Relaxed structures from a DFT study of these cases:
- an O vacancy with added 2 H near the interface of monoclinic HfO2(001) on amorphous SiO2
- an O vacancy near the interface of monoclinic HfO2(001) on amorphous SiO2

They can include metastable forms and reference structures, such as a clean host or a free molecule. Learned potentials proposed many of the starting structures, and made any amorphous part.

A periodic cell (H2Hf50O177Si39, charge -2), relaxed in r2SCAN:
268
Lattice="11.4649 0 0 0.1224 11.5557 0 0 0 26.6217" pbc="T T T"
O 10.498 1.843 0.095
O 0.52 4.1 0.052
O 2.868 8.664 0.078
O 7.929 8.851 0.108
O 3.454 11.341 0.077
O 1.159 6.747 0.193
O 6.16 4.193 0.293
O 2.762 2.319 0.486
O 9.635 5.319 0.521
O 0.576 9.329 0.506
O 7.448 0.271 0.606
O 5.444 7.05 0.741
Hf 5.671 11.428 0.715
Hf 3.537 6.807 0.968
Hf 9.985 9.036 0.988
Hf 0.774 2.255 1.232
Hf 7.757 4.511 1.254
Hf 9.114 0.807 1.408
Hf 4.735 3.219 1.394
Hf 0.127 5.606 1.598
Hf 2.406 10.118 1.552
O 3.619 4.921 1.735
Hf 6.814 8.001 1.693
O 1.192 0.337 1.754
O 8.314 2.706 1.793
O 5.866 9.753 1.889
O 10.622 7.375 1.993
O 5.471 1.458 2.342
O 10.125 10.706 2.378
O 0.91 3.793 2.541
O 7.741 6.185 2.462
O 3.291 8.376 2.55
O 10.81 1.765 2.731
O 8.608 8.687 2.722
O 6.292 4.032 2.817
O 1.689 6.292 2.802
O 3.865 10.986 2.762
O 3.546 2.877 3.207
O 10.325 5.142 3.227
O 8.137 0.579 3.273
O 1.245 9.76 3.251
O 5.875 7.598 3.489
Hf 0.215 0.03 3.657
Hf 7.151 2.321 3.706
Hf 2.622 4.642 3.71
Hf 9.486 6.999 3.738
Hf 4.837 9.379 3.765
Hf 3.979 1.08 4.034
Hf 1.775 7.959 4.138
Hf 8.659 10.321 4.113
Hf 10.862 3.38 4.172
Hf 6.32 5.709 4.2
O 1.939 0.813 4.382
O 8.86 3.063 4.495
O 4.323 5.398 4.475
O 6.651 10.043 4.459
O 11.229 7.575 4.553
O 5.864 1.358 5.012
O 10.548 10.59 5.02
O 1.321 3.669 5.09
O 8.227 5.957 5.115
O 3.646 8.283 5.142
O 11.159 1.501 5.32
O 4.381 10.761 5.35
O 6.615 3.816 5.382
O 2.067 6.112 5.405
O 8.958 8.418 5.377
O 3.592 2.088 5.871
O 1.359 9.007 5.886
O 8.274 11.326 5.914
O 10.509 4.405 5.958
O 5.952 6.615 6.047
Hf 1.595 1.762 6.29
Hf 6.281 10.944 6.345
Hf 8.485 4.092 6.371
Hf 3.921 6.376 6.409
Hf 10.856 8.633 6.359
Hf 9.9 0.447 6.703
Hf 5.319 2.773 6.718
Hf 0.793 5.09 6.815
Hf 3.111 9.68 6.764
Hf 7.667 7.389 6.853
O 2.13 11.476 7.006
O 8.978 2.265 7.115
O 6.713 9.147 7.115
O 4.401 4.565 7.154
O 11.318 6.872 7.228
O 6.214 1.071 7.63
O 10.853 10.303 7.61
O 1.655 3.36 7.698
O 4.007 7.995 7.726
O 8.582 5.662 7.778
O 0.088 1.308 7.926
O 7.022 3.635 7.994
O 2.467 5.922 8.037
O 9.351 8.206 8.045
O 4.778 10.545 7.957
O 1.921 9.32 8.437
O 8.821 0.104 8.498
O 4.245 2.431 8.486
O 11.165 4.711 8.623
O 6.656 7.022 8.698
Hf 7.911 1.895 8.909
Hf 1.069 11.117 8.857
Hf 3.33 4.218 9.008
Hf 10.243 6.527 9.093
Hf 5.539 8.781 9.124
Hf 4.695 0.627 9.262
Hf 0.165 2.888 9.37
Hf 9.333 9.859 9.356
Hf 7.091 5.213 9.469
Hf 2.569 7.654 9.473
O 2.686 0.287 9.611
O 7.334 9.616 9.718
O 9.648 2.431 9.862
O 5.138 4.698 9.91
O 0.528 7.105 9.914
O 6.603 0.875 10.213
O 4.459 7.266 10.23
O 11.236 10.118 10.173
O 2.013 3.122 10.285
O 8.987 5.359 10.411
O 0.441 0.97 10.533
O 7.372 3.283 10.55
H 5.17 10.673 10.593
O 2.808 5.475 10.678
O 9.676 7.889 10.731
O 4.312 1.666 11.042
O 2.09 8.791 11.144
O 8.962 10.957 11.125
H 5.737 8.882 11.176
O 11.258 3.847 11.268
Hf 2.314 1.186 11.498
O 6.745 6.108 11.532
Hf 9.224 3.61 11.594
Hf 4.716 5.85 11.643
Hf 7.052 10.364 11.645
Hf 0.137 8.205 11.697
Hf 3.926 9.45 11.705
Hf 6.134 2.173 11.773
Hf 10.75 11.495 11.811
Hf 1.561 4.538 12.056
O 3.086 11.138 12.262
Hf 8.446 7.009 12.392
O 7.789 8.811 12.531
O 5.033 3.806 12.552
O 1.455 6.819 12.576
O 11.031 9.807 12.698
O 9.645 1.615 12.803
O 7.195 0.639 12.871
O 2.54 2.841 12.852
O 4.033 7.647 12.89
O 0.706 0.65 13.132
O 7.616 3.045 13.052
O 9.366 4.9 13.117
O 5.472 10.442 13.089
O 10.5 7.038 13.2
O 3.278 5.347 13.32
Si 3.995 3.038 13.548
Si 2.75 6.87 13.541
O 4.774 1.537 13.6
Si 8.245 1.666 13.626
O 0.483 4.729 13.704
Si 10.604 5.548 13.953
Si 5.144 11.545 14.212
O 1.609 9.841 14.26
O 8.087 6.856 14.398
Si 0.831 11.29 14.445
O 2.354 7.423 15.028
O 10.788 11.014 15.046
O 3.841 3.416 15.075
O 3.916 11.009 15.081
O 8.193 1.634 15.261
O 6.117 0.198 15.388
Si 1.623 8.79 15.496
O 10.411 5.372 15.567
O 8.956 9.095 15.568
O 1.509 0.416 15.715
Si 8.231 7.638 15.769
O 11.533 8.608 15.906
Si 10.365 9.748 15.973
Si 6.877 1.346 16.205
Si 2.885 11.11 16.292
O 5.992 2.708 16.429
O 6.766 7.842 16.412
Si 4.595 3.547 16.473
O 4.765 5.133 16.739
O 2.417 9.59 16.687
O 9.027 6.898 17.016
Si 10.253 5.854 17.088
O 10.278 10.298 17.484
O 3.404 0.309 17.566
O 3.544 2.973 17.554
O 0.148 6.576 17.602
O 4.563 7.688 17.644
O 7.202 0.761 17.687
Si 6.071 8.305 17.769
Si 4.202 6.121 17.895
O 6.29 9.894 17.87
O 2.624 5.963 18.118
O 10.02 4.684 18.242
Si 3.078 1.676 18.372
O 1.499 1.709 18.698
Si 7.034 11.067 18.698
Si 1.216 6.359 18.78
Si 10.08 10.565 19.044
O 4.991 5.633 19.224
O 6.643 7.692 19.177
O 8.478 10.658 19.34
O 10.742 0.363 19.448
O 1.376 7.707 19.644
O 3.97 1.704 19.705
Si 10.718 4.38 19.701
O 0.668 5.174 19.74
Si 0.385 1.461 19.849
O 10.77 9.368 19.905
O 5.973 11.379 19.881
O 11.016 2.828 20.006
Si 6.137 6.422 20.035
O 7.387 5.455 20.316
O 1.836 10.13 20.45
Si 0.751 8.914 20.489
Si 4.834 0.776 20.691
O 9.802 4.868 20.95
O 1.194 1.002 21.202
O 5.846 1.722 21.512
O 5.447 6.818 21.459
Si 8.327 5.03 21.561
Si 2.209 11.239 21.589
O 3.819 11.536 21.57
O 5.21 4.199 21.976
O 0.562 8.482 22.044
O 7.743 3.612 22.154
Si 6.242 3.013 22.377
Si 5.021 5.706 22.558
O 8.285 6.219 22.684
O 1.719 10.61 23.021
O 3.531 5.846 23.1
Si 0.74 9.338 23.407
O 5.998 5.839 23.839
O 6.057 2.492 23.904
O 10.762 9.826 23.919
Si 7.382 6.627 23.993
O 10.117 0.71 24.318
O 7.087 8.186 24.255
O 11.236 2.991 24.413
O 1.696 4.695 24.358
O 8.268 10.415 24.485
O 3.53 1.45 24.578
Si 3.205 5.199 24.566
O 1.321 8.412 24.59
O 10.695 5.508 24.748
Si 9.796 10.772 24.793
Si 4.802 2.452 24.907
O 4.137 3.914 24.912
Si 0.321 4.369 25.069
Si 11.091 1.611 25.2
O 8.139 6.042 25.3
Si 7.256 9.433 25.307
O 1.125 1.049 25.626
O 3.439 6.25 25.706
O 5.929 10.224 25.718
Si 9.681 6.235 25.777
Si 2.751 1.104 25.968
O 10.132 7.747 25.985
Si 1.368 8.232 26.196
O 5.214 1.86 26.37
O 9.971 10.77 26.403

A periodic cell (H2Hf50O177Si39, charge -2), relaxed in r2SCAN:
268
Lattice="11.4649 0 0 0.1224 11.5557 0 0 0 26.6217" pbc="T T T"
O 0.507 4.097 0.048
O 3.422 11.336 0.046
O 10.469 1.848 0.094
O 2.848 8.663 0.065
O 7.923 8.85 0.11
O 1.145 6.74 0.194
O 6.149 4.193 0.295
O 2.743 2.316 0.49
O 9.625 5.315 0.521
O 0.556 9.323 0.497
O 7.415 0.273 0.608
O 5.438 7.064 0.711
Hf 5.634 11.425 0.73
Hf 3.536 6.814 0.951
Hf 9.97 9.034 0.992
Hf 0.751 2.252 1.228
Hf 7.749 4.506 1.256
Hf 9.086 0.798 1.403
Hf 4.721 3.225 1.396
Hf 2.38 10.122 1.531
Hf 0.114 5.6 1.601
O 1.16 0.33 1.739
O 3.61 4.935 1.735
Hf 6.812 7.988 1.688
O 8.297 2.701 1.8
O 5.887 9.75 1.898
O 10.609 7.371 1.994
O 5.46 1.468 2.344
O 10.106 10.703 2.378
O 0.899 3.788 2.541
O 7.731 6.18 2.461
O 3.272 8.377 2.537
O 10.789 1.763 2.729
O 8.596 8.679 2.729
O 3.876 11.001 2.679
O 6.283 4.034 2.821
O 1.665 6.286 2.813
O 3.544 2.891 3.215
O 10.304 5.132 3.222
O 1.238 9.764 3.248
O 8.107 0.568 3.267
O 5.848 7.582 3.468
Hf 0.192 0.027 3.653
Hf 7.139 2.32 3.708
Hf 2.616 4.647 3.715
Hf 9.469 6.991 3.741
Hf 4.818 9.374 3.728
Hf 3.96 1.069 4.015
Hf 1.748 7.954 4.134
Hf 8.638 10.318 4.122
Hf 10.85 3.375 4.171
Hf 6.309 5.711 4.204
O 1.92 0.834 4.35
O 8.849 3.056 4.503
O 4.316 5.402 4.485
O 6.634 9.999 4.489
O 11.206 7.554 4.556
O 5.847 1.347 5.009
O 10.525 10.586 5.019
O 1.311 3.667 5.091
O 8.213 5.954 5.119
O 3.632 8.272 5.139
O 4.335 10.763 5.237
O 11.14 1.496 5.319
O 6.606 3.813 5.386
O 2.065 6.109 5.416
O 8.94 8.42 5.392
O 3.582 2.055 5.887
O 1.316 8.989 5.868
O 8.252 11.352 5.899
O 10.503 4.408 5.956
O 5.946 6.661 6.043
Hf 1.578 1.753 6.282
Hf 6.234 10.978 6.317
Hf 8.478 4.096 6.372
Hf 3.919 6.4 6.418
Hf 10.836 8.626 6.365
Hf 9.874 0.443 6.707
Hf 5.306 2.771 6.719
Hf 3.082 9.671 6.726
Hf 0.79 5.082 6.809
Hf 7.654 7.413 6.879
O 2.032 11.44 6.949
O 8.977 2.272 7.131
O 4.385 4.568 7.136
O 11.334 6.867 7.235
O 6.769 9.233 7.205
O 6.236 1.091 7.624
O 10.844 10.308 7.61
O 1.664 3.353 7.702
O 4.606 10.636 7.725
O 8.584 5.685 7.775
O 3.993 7.999 7.774
O 0.072 1.318 7.935
O 7.027 3.663 7.995
O 2.463 5.923 8.05
O 9.386 8.196 8.063
O 1.921 9.306 8.442
O 8.775 0.085 8.501
O 4.324 2.453 8.523
O 11.161 4.706 8.617
O 6.643 7.054 8.684
Hf 1.07 11.124 8.841
Hf 7.897 1.907 8.916
Hf 3.354 4.217 8.992
Hf 10.271 6.528 9.102
Hf 5.648 8.958 9.109
Hf 4.74 0.552 9.251
H 6.147 10.735 9.26
Hf 0.175 2.893 9.37
Hf 7.115 5.253 9.446
Hf 9.354 9.863 9.373
Hf 2.563 7.641 9.469
O 2.679 0.352 9.55
O 9.648 2.434 9.874
O 5.129 4.868 9.874
O 0.576 7.083 9.917
H 4.034 9.834 9.874
O 7.534 9.252 9.951
O 11.262 10.117 10.175
O 6.637 0.919 10.274
O 2.035 3.172 10.29
O 8.997 5.37 10.406
O 4.49 7.609 10.424
O 0.46 0.991 10.536
O 7.354 3.333 10.551
O 2.86 5.563 10.664
O 9.764 7.838 10.804
O 4.342 1.625 11.037
O 2.126 8.768 11.123
O 8.993 10.992 11.117
O 11.273 3.872 11.258
Hf 2.355 1.182 11.468
O 6.764 6.137 11.55
Hf 9.227 3.623 11.579
Hf 4.747 5.904 11.643
Hf 0.181 8.21 11.722
Hf 7.132 10.304 11.71
Hf 6.158 2.168 11.79
Hf 4.015 9.404 11.789
Hf 10.78 11.51 11.812
Hf 1.581 4.567 12.029
O 3.119 11.091 12.178
Hf 8.489 6.991 12.416
O 5.048 3.834 12.512
O 1.495 6.821 12.604
O 7.757 8.769 12.659
O 11.063 9.816 12.7
O 9.686 1.609 12.827
O 2.56 2.858 12.823
O 7.221 0.632 12.916
O 7.659 3.043 13.046
O 4.056 7.671 12.998
O 0.767 0.619 13.128
O 9.404 4.92 13.102
O 5.477 10.462 13.086
O 3.322 5.349 13.314
O 10.546 7.052 13.264
Si 4.008 3.079 13.524
O 4.796 1.567 13.587
Si 8.281 1.666 13.64
Si 2.769 6.854 13.593
O 0.517 4.722 13.691
Si 10.641 5.542 13.967
Si 5.05 0.029 14.213
O 1.637 9.798 14.267
O 8.121 6.8 14.426
Si 0.851 11.252 14.436
O 10.803 10.99 15.03
O 3.919 11.054 15.05
O 3.863 3.428 15.06
O 2.352 7.382 15.082
O 8.213 1.653 15.278
O 6.127 0.218 15.404
Si 1.653 8.775 15.531
O 10.444 5.325 15.578
O 8.992 9.06 15.569
O 1.504 0.379 15.723
Si 8.264 7.606 15.781
O 0.106 8.626 15.973
Si 10.381 9.745 15.984
Si 6.895 1.366 16.218
Si 2.911 11.114 16.286
O 6.006 2.725 16.433
O 6.803 7.825 16.43
Si 4.604 3.557 16.466
O 4.766 5.144 16.727
O 2.489 9.583 16.684
O 9.064 6.87 17.028
Si 10.285 5.821 17.096
O 3.551 2.979 17.544
O 10.255 10.332 17.478
O 3.427 0.321 17.555
O 0.185 6.54 17.597
O 7.21 0.774 17.699
O 4.591 7.691 17.652
Si 6.101 8.303 17.778
Si 4.227 6.124 17.901
O 6.321 9.894 17.866
O 2.655 5.963 18.153
O 10.043 4.667 18.262
Si 3.092 1.683 18.369
O 1.515 1.708 18.701
Si 7.044 11.074 18.703
Si 1.236 6.352 18.795
Si 10.084 10.58 19.044
O 5.035 5.622 19.211
O 6.665 7.699 19.193
O 8.485 10.675 19.357
O 10.756 0.369 19.451
O 1.376 7.711 19.643
O 3.984 1.709 19.703
Si 10.736 4.378 19.727
O 0.683 5.178 19.765
Si 0.403 1.462 19.856
O 10.776 9.374 19.887
O 5.971 11.374 19.878
O 11.04 2.828 20.029
Si 6.16 6.421 20.041
O 7.41 5.458 20.329
Si 0.75 8.918 20.486
O 1.841 10.13 20.453
Si 4.841 0.776 20.692
O 9.816 4.862 20.974
O 1.209 1 21.208
O 5.858 1.717 21.514
O 5.447 6.811 21.455
Si 8.338 5.028 21.58
Si 2.218 11.234 21.595
O 3.826 11.535 21.57
O 5.213 4.193 21.971
O 0.545 8.49 22.039
O 7.746 3.612 22.17
Si 6.244 3.009 22.383
Si 5.017 5.699 22.553
O 8.287 6.22 22.7
O 1.721 10.603 23.023
O 3.524 5.835 23.088
Si 0.727 9.34 23.406
O 5.99 5.836 23.837
O 6.045 2.49 23.908
O 10.752 9.838 23.92
Si 7.371 6.627 24.002
O 10.089 0.715 24.319
O 7.07 8.184 24.263
O 11.207 2.998 24.408
O 1.683 4.688 24.351
O 8.25 10.412 24.488
O 3.509 1.465 24.571
Si 3.191 5.197 24.557
O 1.298 8.4 24.584
O 10.685 5.513 24.747
Si 9.778 10.774 24.795
Si 4.787 2.454 24.909
O 4.13 3.92 24.914
Si 0.306 4.37 25.066
Si 11.062 1.62 25.199
O 8.125 6.042 25.31
Si 7.239 9.433 25.315
O 1.1 1.065 25.62
O 3.421 6.255 25.691
O 5.909 10.218 25.732
Si 9.67 6.234 25.779
Si 2.727 1.112 25.958
O 10.121 7.746 25.986
Si 1.347 8.223 26.19
O 5.191 1.86 26.373
O 9.951 10.772 26.405

A periodic cell (H2Hf50O177Si39, charge +4), relaxed in r2SCAN:
268
Lattice="11.4649 0 0 0.1224 11.5557 0 0 0 26.6217" pbc="T T T"
O 0.525 4.117 0.027
O 10.471 1.876 0.065
O 2.889 8.682 0.073
O 7.936 8.888 0.1
O 3.435 11.354 0.107
O 1.208 6.767 0.227
O 6.08 4.199 0.288
O 2.761 2.328 0.497
O 0.591 9.339 0.492
O 7.441 0.309 0.57
O 9.641 5.324 0.556
Hf 5.679 11.43 0.582
O 5.501 7.046 0.703
Hf 3.587 6.819 0.852
Hf 9.991 9.057 0.929
Hf 0.757 2.282 1.176
Hf 7.706 4.558 1.189
Hf 9.109 0.84 1.342
Hf 4.665 3.224 1.342
Hf 0.121 5.625 1.55
Hf 2.388 10.129 1.529
Hf 6.809 8.066 1.648
O 1.171 0.353 1.773
O 8.264 2.75 1.785
O 3.576 4.971 1.758
O 5.809 9.794 1.883
O 10.629 7.408 2.011
O 5.436 1.507 2.368
O 10.105 10.75 2.383
O 0.886 3.819 2.525
O 7.727 6.223 2.456
O 3.259 8.389 2.573
O 10.786 1.804 2.715
O 8.594 8.724 2.719
O 6.267 4.092 2.81
O 3.792 10.998 2.845
O 1.599 6.308 2.889
O 8.094 0.602 3.236
O 3.486 2.894 3.205
O 10.298 5.165 3.236
O 1.203 9.772 3.268
O 5.841 7.628 3.466
Hf 0.189 0.047 3.601
Hf 7.108 2.339 3.614
Hf 2.596 4.67 3.663
Hf 9.483 7.013 3.664
Hf 4.804 9.396 3.734
Hf 3.947 1.116 3.996
Hf 8.644 10.367 4.037
Hf 10.83 3.406 4.103
Hf 6.291 5.751 4.125
Hf 1.748 7.984 4.102
O 1.904 0.843 4.424
O 8.819 3.075 4.509
O 4.293 5.43 4.511
O 6.627 10.076 4.474
O 11.204 7.603 4.591
O 5.832 1.376 5.042
O 10.507 10.595 5.034
O 1.263 3.695 5.101
O 8.189 5.97 5.119
O 3.615 8.309 5.189
O 11.106 1.519 5.319
O 6.558 3.863 5.386
O 8.923 8.427 5.392
O 4.361 10.766 5.431
O 2.035 6.14 5.476
O 3.556 2.157 5.886
O 1.34 9.047 5.946
O 8.244 11.414 5.872
O 10.464 4.44 5.963
O 5.933 6.718 6.031
Hf 1.556 1.818 6.23
Hf 8.459 4.101 6.294
Hf 3.909 6.434 6.346
Hf 10.833 8.67 6.309
Hf 6.28 11.042 6.261
Hf 9.875 0.467 6.631
Hf 5.275 2.849 6.657
Hf 7.707 7.365 6.73
Hf 3.07 9.716 6.749
Hf 0.724 5.137 6.764
O 6.773 9.21 7.139
O 2.12 11.514 7.059
O 8.928 2.273 7.151
O 4.377 4.663 7.222
O 11.255 6.929 7.288
O 10.806 10.343 7.636
O 6.139 1.154 7.674
O 1.613 3.452 7.734
O 8.538 5.704 7.786
O 3.962 7.999 7.832
O 0.047 1.363 7.916
O 6.986 3.668 7.988
O 2.378 6.021 8.138
O 9.266 8.232 8.115
O 4.774 10.565 8.097
O 8.667 0.054 8.473
O 4.182 2.542 8.494
O 11.071 4.765 8.635
O 1.934 9.359 8.563
O 6.545 6.987 8.684
Hf 7.864 1.876 8.834
Hf 5.676 8.778 8.809
Hf 1.009 11.188 8.817
Hf 3.287 4.341 8.98
Hf 10.169 6.545 9.079
Hf 4.592 0.778 9.204
Hf 0.107 2.965 9.311
Hf 9.328 9.895 9.309
Hf 7.048 5.173 9.389
Hf 2.408 7.665 9.492
O 2.65 0.305 9.664
O 9.594 2.454 9.828
O 5.103 4.812 10.003
O 0.492 7.141 9.984
O 7.225 9.471 9.974
O 11.164 10.2 10.15
O 1.992 3.245 10.331
O 6.386 0.6 10.364
O 0.386 1.062 10.497
O 7.256 3.156 10.516
O 8.829 5.336 10.451
O 4.403 8.609 10.493
O 2.942 5.738 10.74
O 9.633 7.797 10.853
O 4.257 1.714 11.048
O 8.961 11.047 11.096
O 11.213 3.885 11.248
O 1.953 8.832 11.303
Hf 2.193 1.352 11.413
Hf 9.193 3.564 11.552
O 6.625 6.234 11.689
Hf 7.203 10.467 11.697
Hf 6.13 2.097 11.83
Hf 11.479 8.115 11.849
Hf 10.768 11.509 11.811
Hf 4.746 5.61 11.862
Hf 1.504 4.587 12.081
H 4.035 0.083 12.16
Hf 3.619 9.246 12.185
O 3.27 11.258 12.222
Hf 8.449 6.827 12.449
O 5.02 3.72 12.663
O 1.453 6.737 12.677
O 10.941 9.792 12.689
O 9.694 1.623 12.819
O 7.981 8.911 12.771
O 7.264 0.634 12.941
O 2.503 2.818 12.863
O 0.86 0.478 12.983
O 7.638 3.027 13.02
O 5.501 10.446 12.976
O 9.324 4.927 13.076
O 4.004 7.458 13.053
O 10.508 6.987 13.319
O 3.222 5.182 13.417
O 4.755 1.424 13.604
Si 3.931 2.926 13.645
Si 8.311 1.701 13.692
O 0.41 4.62 13.69
Si 2.694 6.679 13.718
H 8.297 9.109 13.684
Si 10.56 5.465 14.035
O 1.748 9.663 14.143
Si 5.267 11.472 14.279
O 8.072 6.848 14.401
Si 0.981 11.173 14.363
O 10.953 10.974 14.988
O 4.081 10.739 15.052
O 3.783 3.246 15.162
O 2.352 7.294 15.16
O 8.251 1.665 15.3
O 6.25 0.167 15.387
O 9.026 9.076 15.366
O 1.746 0.353 15.5
Si 1.663 8.714 15.538
O 10.352 5.251 15.607
Si 8.294 7.631 15.794
O 0.099 8.587 15.848
Si 10.408 9.74 15.93
Si 6.937 1.349 16.278
Si 3.031 11.052 16.263
O 6.013 2.683 16.38
O 6.849 7.886 16.41
Si 4.612 3.514 16.531
O 4.758 5.115 16.643
O 2.438 9.583 16.662
O 9.173 6.963 16.983
Si 10.317 5.819 17.141
O 3.554 0.341 17.442
O 10.219 10.27 17.41
O 0.275 6.48 17.525
O 4.634 7.659 17.597
O 7.216 0.753 17.736
O 3.622 2.975 17.661
Si 6.122 8.304 17.788
Si 4.287 6.088 17.879
O 6.309 9.899 17.851
O 2.721 5.924 18.148
O 10.024 4.707 18.298
Si 3.146 1.623 18.394
O 1.561 1.568 18.633
Si 7.059 11.028 18.747
Si 1.294 6.303 18.783
Si 10.108 10.52 19.013
O 5.171 5.567 19.121
O 6.724 7.679 19.16
O 8.515 10.606 19.325
O 10.786 0.311 19.366
O 1.411 7.669 19.612
O 4.014 1.579 19.721
Si 10.771 4.337 19.738
O 0.718 5.133 19.73
Si 0.434 1.395 19.804
O 10.821 9.307 19.806
O 11.088 2.775 19.924
O 6.012 11.291 19.936
Si 6.245 6.384 20.014
O 7.511 5.46 20.338
O 1.87 10.08 20.444
Si 0.78 8.871 20.466
Si 4.871 0.688 20.751
O 9.885 4.782 21.015
O 1.228 0.953 21.164
O 5.481 6.767 21.398
O 5.878 1.654 21.545
Si 8.4 4.972 21.599
Si 2.231 11.19 21.589
O 3.842 11.47 21.621
O 5.253 4.154 21.936
O 0.537 8.459 22.019
O 7.78 3.558 22.158
Si 6.277 2.971 22.365
Si 5.049 5.663 22.499
O 8.345 6.134 22.757
O 3.551 5.798 23.031
O 1.705 10.582 23.019
Si 0.733 9.307 23.382
O 5.99 5.812 23.814
O 6.059 2.494 23.911
Si 7.385 6.564 24.004
O 10.768 9.788 23.95
O 10.133 0.704 24.29
O 1.677 4.762 24.333
O 7.131 8.137 24.256
O 11.254 2.999 24.38
Si 3.209 5.192 24.494
O 8.272 10.421 24.471
O 3.519 1.425 24.573
O 1.322 8.378 24.577
O 10.659 5.502 24.754
Si 9.804 10.774 24.763
Si 4.786 2.445 24.872
O 4.089 3.89 24.924
Si 0.314 4.385 25.028
Si 11.083 1.628 25.162
Si 7.276 9.409 25.251
O 8.089 6.005 25.379
O 3.473 6.252 25.641
O 1.108 1.089 25.679
O 5.934 10.19 25.68
Si 9.652 6.213 25.784
Si 2.743 1.112 25.96
O 10.12 7.722 26.019
Si 1.387 8.24 26.171
O 5.188 1.849 26.358
O 9.963 10.798 26.396
